Within r2SCAN, hexagonal Ni3Sn (-0.8% biaxial strain in the (10-10) plane) (remark: without LO-TO splitting) is found to have an ω_max(Γ) of 280 cm-1. Zr4PdZn (No. 123) was studied in PBEsol, where its ab-plane ρ × λ equals 11.85 10⁻¹⁶ Ω m², its product of resistivity and electron mean free path along the c direction equals 21.02 10⁻¹⁶ Ω m², its polycrystalline Poisson's ratio ν (Hill average) equals 0.325, its polycrystalline P-wave velocity equals 4.910 km s⁻¹, its aggregate shear-wave velocity VS equals 2.501 km s⁻¹ and its Debye temperature (elastic) equals 310.1 K. Within PET-OMat-S (machine-learned potential), Ga5AlN2As4 (No. 156) is found to have a formation energy from the elements of -0.14 eV atom⁻¹. Within HSE06, ZnIn2SnN4 (No. 82) (+2.25% shear strain between [100] and [001]) is found to have a calculated smallest valence-to-conduction band gap at the same k-point of 0.811 eV, an elastic strain energy of 2.229 meV/atom and a shearing stress of 2.200 GPa.